DFT results

[HSE06 on r2SCAN geometries] InGaZnO4 (amorphous, quench rate = 270 K/ps), Ga atom (bonded to 4 O; 2.62 Å from the defect) at interstitial H (charge +1; as a hydroxyl; nearest metals Ga at 2.4 Å, Ga at 2.6 Å, In at 2.7 Å, In at 2.8 Å and Ga at 2.9 Å) (remark: such values missed their lab check; a learned potential made the glass): ⁷¹Ga quadrupolar coupling constant C_Q = 22.4 MHz